Simulation summary

otherwise hydrogen-terminated Si(001) 2x1 surface, reaction BH2* + H* → BH* + H2(g) (elimination from an adsorbed fragment; the group's H leaves with the other site's H) at neighbouring atoms of two dimers in one row (Ge-BH2 and Ge-H), surface supercell of 2.36 nm² | RPBE//r²SCAN+rVV10 (remark: not checked against measurements; a lower path may exist; other bonds change too; the surface rearranged as it relaxed) | activation energy 2.61 eV
otherwise bare Si(001)-(2×1) strained −1.5% in plane, reaction GeH3* → GeH2* + H* (decomposition of an adsorbed fragment; the group's H moves to a surface Si atom that is three or more bonds from its site, and its Ge atom bonds to a surface Si atom that is bonded to its site) at the two atoms of one dimer (Si-GeH3 and Si-H), surface supercell of 2.29 nm² | r²SCAN+rVV10 (remark: this method missed its lab check on barriers; a bare dimer is flat rather than buckled in some state; a lower path may exist; its electronic state is in doubt; other bonds change too; the path was followed in a higher electronic state) | activation energy 0.80 eV | energy barrier of the reverse step 0.86 eV | max(E$_j$ − E$_i$) over all states i and later states j of the reaction path 0.80 eV
hydrogen-terminated 4H-SiC(0001) surface, reaction CH3(g) + H* → CH4(g) (abstraction by a radical) at a surface Si atom, surface supercell of 0.98 nm² | ωB97M-V//r²SCAN+rVV10 (remark: r2SCAN+rVV10 missed its lab check on barriers) | activation energy with respect to the adsorbed reactant 0.28 eV | transition-state energy relative to the separated reactants 0.18 eV | backward barrier from the adsorbed products 0.98 eV | ΔE‡_overall, largest rise from any state to a subsequent one, desorption step included 0.28 eV
hydroxylated alpha-Al$_2$O$_3$ (0001) surface with 15.3 bridging OH groups per square nanometre, reaction O-AlMe(OiPr)* + O3 → O-Al(OiPr)(OOOMe)* (oxidant's insertion; following O-H* + AlMe2(OiPr) → O-AlMe(OiPr)* + CH4; the grafted Al is bonded to one O and one OH of the surface), surface supercell of 1.37 nm² | HSE06-D3(BJ)//r²SCAN+rVV10 (remark: not checked against measurements; a barrierless path may exist; a higher saddle may lie on the way; a lower path may exist; one determinant describes ozone poorly; the saddle covers only a later part of the step; the saddle may be that of another motion) | activation energy relative to the initial point of the path 0.16 eV | transition-state energy relative to the separated reactants -1.12 eV | energy barrier of the reverse step 2.39 eV
Ge(111) with a single hydrogen atom chemisorbed on each first-layer germanium atom, etch step (*Ge)3GeH + HF(g) → (*Ge)3GeF + H2(g) (HF replacing H), in-plane cell area of 1.25 nm² | HSE06-D3(BJ)//r²SCAN+rVV10 with a CCSD(T) cluster correction (remark: r2SCAN+rVV10 missed its lab check on barriers) | reaction barrier measured from the adsorbed initial state 1.77 eV | transition-state energy relative to the separated reactants 1.68 eV | backward barrier from the surface-bound products 1.98 eV
amorphous SiO2 with 4.1 OH per nm², reaction O-H* + Ru(C6H6)(chd) → O-Ru(C6H6)(chd·H)* (Ru(C6H6)(chd) = (benzene)(1,3-cyclohexadiene)ruthenium), 1.45 nm² cell | rev-vdW-DF2//r²SCAN+rVV10 (remark: r2SCAN+rVV10 missed its lab check on barriers; a lower path may exist; one patch of a glass that a learned potential made; the slab has a lower form) | energy barrier with respect to the adsorbed state 0.73 eV | transition-state energy relative to the separated reactants -0.23 eV
aminated monoclinic HfO2(001), with 3.8 bridging NH2 and 3.8 bridging OH per nm², etch step *Hf + *NH2 + HBr(g) → *Hf-Br + NH3(g) (HBr turning NH2 into NH3), 1.06 nm² cell | r²SCAN+rVV10 (remark: not checked against measurements; no saddle was found; the surface is metastable, as it has a lower form) | forward activation energy, relative to the initial state (IS) 0.00 eV
amorphous TiO2 with 4.1 OH per nm², reaction Mo(MeCp)(CO)2(NO) → Mo(CO)2(NO)* + MeCp* (Mo(MeCp)(CO)2(NO) = dicarbonyl(methylcyclopentadienyl)(nitrosyl)molybdenum), 1.46 nm² cell | optB88-vdW//r²SCAN+rVV10 (remark: r2SCAN+rVV10 missed its lab check on barriers; a lower path may exist; one patch of a glass that a learned potential made; the saddle may be that of another motion) | energy barrier with respect to the adsorbed state 1.84 eV | transition-state energy relative to the separated reactants 0.72 eV